formula & symmetry & case & functional & remark & substitution energy [eV] \\
\hline
Ta2WMoS8 & #44 & As substituting for S (site 4 of 4), substitution level 1/16 & vdW-DF2 & - & 1.87 \\
γ-Ti3O5 & C2/c & B substituting for O (site 1 of 3), 1 in 20 & DFT-HSE06 & doubtful: the cell isn't fully relaxed & 6.46 \\
V7Mo & #166 & Ti substituting for Mo, substitution level 1/4 & DFT-r2SCAN & - & 0.50 \\
Ca3VN3 & #63 & Pb substituting for vanadium, substitution level 1/4 & DFT-PBEsol & - & 4.40 \\
Ti3InN & #166 & B substituting for N, substitution level 1/7 & DFT-r2SCAN & - & 2.23 \\
orthorhombic WP & - & B substituting for P, substitution level 1/16 & r2SCAN-L & doubtful: it includes the strain energy of another functional's geometry & 0.89 \\
Mo3VS6Se2 & #44 & Te substituting for Se, substitution level 1/4 & rVV10 & - & 0.73 \\
CdHgTe2 & #122 & Pb substituting for Cd, substitution level 1/8 & DFT-PBEsol & doubtful & 0.75 \\